Computed values

CF₄ on non-crystalline HfO₂ with 6.7 F per nm², coverage 0.84 per nm², intact; r²SCAN+rVV10 (remark: one small patch, and a learned potential made the glass; the surface is metastable, as it has a lower form); slab deformation energy 0.01 eV; E(adsorbate in adsorbed geometry) − E(relaxed free adsorbate) 0.01 eV; interaction energy of the strained adsorbate and surface in the distortion/interaction analysis -0.49 eV; nonlocal correlation contribution to the adsorption energy (dispersion) -0.27 eV; ΔE_ZPE on adsorption 0.02 eV; harmonic wavenumber of the highest-frequency adsorbate mode 1283 cm-1
a Mo vacancy near the interface of amorphous SiO2 on monolayer MoS2, 3.1 Å into the monolayer MoS2 from interface 1, at a site bonded to 6 S; HSE06+D3(BJ) (remark: one site in one model; shallow levels aren't counted; includes a wider rearrangement of the stack; the carrier is trapped on other atoms nearby; a broken-symmetry spin state); energetically favoured charge state with the Fermi level at the valence-band maximum of single-layer MoS₂ 1 e; equilibrium charge state (E_F at the 1L-MoS₂ CBM) -2 e
rutile TiO₂, tantalum-on-titanium substitution (TaTi), charge 0, spin 1/2, about C2v symmetry, nucleus: Ti with 6 O at 1.86 to 2.03 Å, 2.86 Å from the atom with the most spin, the lower in isotropic coupling's size of 2 such; r²SCAN on HSE06 geometries (remark: the defect's images may have set the spin's place); net unpaired spin inside the atomic Voronoi polyhedron 0.105 electrons
defect complex of an oxygen vacancy and an added hydrogen atom near the a-Al₂O₃/a-SiO₂ heterointerface, 0.5 Å into the amorphous SiO2 from interface 1; HISS (remark: one site in one model; an unsure charge correction; not checked against measurements); hydrogen binding energy (positive when bound, relative to the free atom) for a charge-conserving reaction at q = +1 4.75 eV; hydrogen binding energy (positive when bound, relative to the free atom) for a midgap Fermi level in amorphous Al₂O₃ 3.63 eV
reaction 3/2 Ti(N(CH3)2)2Cl2(g) + 5 Al(C2H5)3(g) → TiAl(s) + 3 Al(N(CH3)2)(C2H5)2(g) + Al(C2H5)2Cl(g) + 1/2 TiCl4(g) + 7/2 C2H4(g) + 7/2 C2H6(g); rev-vdW-DF2 (remark: this method missed its lab check, putting depositions too far uphill); reaction energy without zero-point or thermal corrections 0.55 eV; thermodynamic driving force as ΔG of reaction at 200 °C, each gas at 1 bar -2.34 eV; thermodynamic driving force as ΔG of reaction at 300 °C, each gas at 1 bar -2.91 eV; thermodynamic driving force as ΔG of reaction at 400 °C, each gas at 1 bar -3.46 eV
clean nickel (111) surface, ordered monolayer of the alkyne C10H18 (R-C≡CH → RCC* + ½ H2, R = octyl), 5.5 molecules per nm², 2 per cell; r²SCAN+rVV10 on rev-vdW-DF2 geometries (remark: not checked against measurements); reaction energy per molecule relative to the uncoated surface and gas-phase molecules (negative = favorable) -2.57 eV; work function Φ of the uncoated substrate 5.02 eV
Nb-doped InGaZnO₄ (R3m, 6.25% of In sites, 7.7×10²⁰ cm⁻³), crystal with Ga and Zn in separate layers, periodic array of neutral dopants, at the undoped r2SCAN lattice, site symmetry 3m, no spin-orbit coupling; LAK on r²SCAN geometries (remark: not checked against measurements; another form is close in energy, and other methods may prefer it); centroid of the second-lowest minority-spin Nb d band in the conduction band, measured from the valence band maximum 4.66 eV; bottom of the second-lowest minority-spin Nb d level in the conduction band above the valence band edge 4.49 eV; top of the second-lowest minority-spin Nb d state within the conduction band, measured from the VBM 4.91 eV; filling of the second-lowest minority-spin Nb d level in the conduction band 0.0 %; fraction on Nb of the second-lowest minority-spin Nb d level in the conduction band 55 %
the reaction SiI3* → SiI2* + I* on Si-terminated hexagonal MoSi2(10-11); harmonic transition-state theory on optB88-vdW//rev-vdW-DF2 (remark: the same calculation in rev-vdW-DF2 missed its lab check on barriers; the surface itself rearranges; further bonds break past the saddle); log10 of the reverse reaction rate per site in s⁻¹ at unit coverages and 300 °C 5.5
Ru(C6H6) adsorbed on Ru/Si-terminated CsCl-type RuSi(110) precovered with 14.4 Si per nm², 0.97 nm² cell; RPBE//rev-vdW-DF2 (remark: the same calculation in rev-vdW-DF2 missed its lab check on clean surfaces; the surface itself rearranges); formation energy, ΔE_form, using solid Ru, CH₄ gas and H₂ gas as references 6.56 eV; ΔE_ads relative to the clean surface (positive = weaker adsorption) -0.68 eV
near-interface arsenic vacancy at the Al₂O₃/In₀.₅Ga₀.₅As(001) interface with cation termination, 2.0 Å into the In0.5Ga0.5As from interface 1, the upper cation-terminated (001) face of In0.5Ga0.5As against Al2O3, at a site bonded to 2 Ga + 2 In, Fermi level at the VBM of In0.5Ga0.5As, against grey As; HISS (remark: one site in one model; not checked against measurements); formation energy, charge state +3 1.57 eV; formation energy, charge state +2 1.93 eV
otherwise H-passivated Ge(111) surface, reaction Br* + H* → HBr(g) (recombinative desorption) at two neighbouring top atoms (Ge-Br and Sn-H), 1.25 nm² cell; RPBE//r²SCAN+rVV10 (remark: r2SCAN+rVV10 missed its lab check on barriers; no saddle was found); activation energy 1.36 eV
oxygen vacancy near the SiO₂/Si(110) interface, 5.1 Å into the amorphous SiO2 from interface 1, at a site bonded to 2 Si; hybrid DFT (HSE06) (remark: one site in one model; shallow levels aren't counted); charge state stable for all Fermi levels in the Si band gap 0.00 e